First-principles data

AlP:Te (F-43m, N_Te = 3.8×10²⁰ cm⁻³, 1.56% of P sites) (periodically doped with neutral impurities, r2SCAN cell parameters from before doping, excluding SOC) was studied in LAK on r2SCAN geometries (remark: the same calculation in HSE06 missed its lab check), where its calculated doping-induced band gap change between the host-like band edges equals -0.016 eV.

Within r²SCAN, a Zn atom (bonded to 4 O; to 5 O without the defect; 2.64 Å from the defect) at an O vacancy (charge +2; the missing O was bonded to 2 In, 1 Ga and 1 Zn; nearest metals Ga at 2.1 Å, In at 2.3 Å, Zn at 2.6 Å, In at 3.1 Å and Zn at 3.3 Å) in amorphous In-Ga-Zn oxide (In:Ga:Zn = 1:2:1) (remark: not checked against measurements; a learned potential made the glass; without the cell's charged background, about 0.2 eV higher per unit of positive charge; with the core hole its sign may differ) is found to have an initial-state ΔBE(Zn 1s) vs. the Zn mean in the defect-free film of 0.16 eV and a defect-induced initial-state shift in the Zn 1s binding energy of the same atom of 0.15 eV.